First-principles data

According to PBE+D3(BJ), InGaS2 (space group P-6m2) (remark: without LO-TO splitting) has a highest zone-center phonon frequency of 331 cm-1.

At the r²SCAN level, WTaS2Se2 (space group Pm) shows a density of states within about 0.4 eV of the Fermi level of 0.377 states/eV per atom.

According to PBE+D3(BJ), WMo2VSe8 (space group P-6m2) (+1.5% equibiaxial strain in (0001), other strain components zero) has a mean distance to the nearest neighbour of 2.528 Å, a shortest distance from Mo to its first shell of neighbours of 2.537 Å and a longest distance from Mo to its first shell of neighbours of 2.538 Å.

At the HSE06@PBE level, SnSi7C8 (space group P3m1) shows a calculated band gap of 1.76 eV.

At the GGA-PBEsol level, SnSrTi2O6 (space group P4mm) (remark: doubtful) shows a hole mass (harmonic mean over directions) of 0.736 m_e.

According to GGA-PBE, RuSi2 (space group Fm-3m) (on the lattice of CoSi2) has a density of states within about 0.2 eV of the Fermi level of 0.576 states/eV per atom and a mean Fermi velocity of 6.661 10⁵ m/s.

At the WC level, tetragonal dimolybdenum boride (space group I4/mcm) (biaxially strained by -1% in the (001) plane) shows a density of states within about 0.2 eV of the Fermi level of 0.690 states/eV per atom.

At the r²SCAN level, CdScS2Cl (space group P2/m) shows a mean electron effective mass of 0.34 m_e.